Calculations on Ca$_{2}$Au$_{2}$Pb in P4/mbm with r2SCAN yield a density of 9.09 g/cm³, an energy above competing phases of -28 meV/atom, a cohesive energy of 3.53 eV/atom and a states at Fermi level of 0.37 per eV per atom.
Calculations on Ca$_{4}$Y$_{2}$Th$_{2}$Te$_{11}$ in P-3m1 with r2SCAN+rVV10 yield a density of 5.47 g/cm³, an energy above competing phases of 47 meV/atom and a cohesive energy of 4.71 eV/atom.